Computed values

1. PdPtCuAg (#160): r²SCAN interband ε_2 at 3 eV 11, interband ε_2 at 5 eV 5.1
2. La2Ni2Zn15 (#166): r²SCAN interband ε_2 at 3 eV 12, interband ε_2 at 5 eV 8.3
3. A15 V3Sb: r²SCAN interband ε_2 at 3 eV 18, interband ε_2 at 5 eV 7.0
4. NiPdAl (#129): r²SCAN interband ε_2 at 3 eV 10, interband ε_2 at 5 eV 9.3
5. Y5Rh4Au (#123): r²SCAN interband ε_2 at 3 eV 8.4, interband ε_2 at 5 eV 8.5
6. YSiB (#187): r²SCAN interband ε_2 at 3 eV 11, interband ε_2 at 5 eV 11
7. Y2MnAl3 (#194): r²SCAN interband ε_2 at 0.5 eV 53, interband ε_2 at 0.75 eV 41, interband ε_2 at 1 eV 34, interband ε_2 at 1.25 eV 25, interband ε_2 at 1.5 eV 24, interband ε_2 at 2 eV 21
8. Mg2Au2In (P4/mbm): r²SCAN interband ε_2 at 0.5 eV 122, interband ε_2 at 0.75 eV 87, interband ε_2 at 1 eV 78, interband ε_2 at 1.25 eV 33, interband ε_2 at 1.5 eV 20, interband ε_2 at 2 eV 12
9. TaNb6W (Amm2): r²SCAN interband ε_2 at 0.5 eV 43, interband ε_2 at 0.75 eV 14, interband ε_2 at 1 eV 8.8, interband ε_2 at 1.25 eV 9.9, interband ε_2 at 1.5 eV 13, interband ε_2 at 2 eV 19
10. UCoP2 (P4/nmm): r²SCAN interband ε_2 at 0.5 eV 47, interband ε_2 at 0.75 eV 48, interband ε_2 at 1 eV 31, interband ε_2 at 1.25 eV 25, interband ε_2 at 1.5 eV 24, interband ε_2 at 2 eV 19
11. BaRuIrGe2 (I-4m2): r²SCAN interband ε_2 at 0.5 eV 12, interband ε_2 at 0.75 eV 8.2, interband ε_2 at 1 eV 11, interband ε_2 at 1.25 eV 17, interband ε_2 at 1.5 eV 21, interband ε_2 at 2 eV 13
12. ScZrCu10 (#47): r²SCAN interband ε_2 at 0.5 eV 89, interband ε_2 at 0.75 eV 78, interband ε_2 at 1 eV 44, interband ε_2 at 1.25 eV 26, interband ε_2 at 1.5 eV 18, interband ε_2 at 2 eV 15
13. W3MoTe2Se2S4 (#156): r2SCAN+rVV10 interband ε_2 at 0.5 eV 0.04, interband ε_2 at 0.75 eV 0.11, interband ε_2 at 1 eV 1.2, interband ε_2 at 1.25 eV 2.2, interband ε_2 at 1.5 eV 3.7, interband ε_2 at 2 eV 8.4
14. CaZnGa (#187): r²SCAN interband ε_2 at 3 eV 7.3, interband ε_2 at 5 eV 5.0
15. SrMgPdCu (#160): r²SCAN interband ε_2 at 0.5 eV 61, interband ε_2 at 0.75 eV 62, interband ε_2 at 1 eV 26, interband ε_2 at 1.25 eV 13, interband ε_2 at 1.5 eV 7.5, interband ε_2 at 2 eV 4.8
16. Ba2PdCmO6 (#225): r²SCAN interband ε_2 at 3 eV 2.8, interband ε_2 at 5 eV 3.8